Simulation summary

When a surface Cu atom (bonded to 8 Cu, and to C of the adsorbate; 0.1 Å above the adsorbate-free surface's top heavy atom; one of 3 alike) beside intact adsorbed Ru(EtCp)2 on bare Cu(100) (coverage 0.99 per nm²) is calculated with r2SCAN ΔSCF on r2SCAN+rVV10 geometries (remark: its lab check passed, but had no case like this; partly dissociated, with a bond stretched by over 18%), the binding energy of the Cu 2p3/2 photoemission line (zero at the Fermi level, calibrated using one measured line) is 932.66 eV, the Cu 2p3/2 binding energy shift relative to the substrate peak is -0.14 eV, the Cu 2p3/2 core-level shift excluding final-state screening, relative to the same line of the substrate is -0.34 eV and the final-state contribution to the Cu 2p3/2 core-level shift relative to the substrate peak is 0.20 eV.

When a surface Cu atom (bonded to 2 H and O, and to C of the adsorbate; 0.6 Å below the adsorbate-free surface's top heavy atom) beside reacted ZnEt2 (split into C2H5Zn (on Cu and O) and C2H5O (with O from the slab, with no bond to the surface)) on bare Cu2O(111) (coverage 0.81 per nm²) is calculated with HSE06 ΔSCF on r2SCAN+rVV10 geometries (remark: its lab check passed, but had no case like this; another termination may be more stable; the surface is metastable, as it has a lower form; includes a rearrangement of the slab; its calibration, in a metal, may not carry over; other products may be lower; less sure for a transition metal in a compound), the Cu 2p3/2 BE (vs. E_vac of the adsorbate-free surface, one-point calibration to experiment) is 938.16 eV.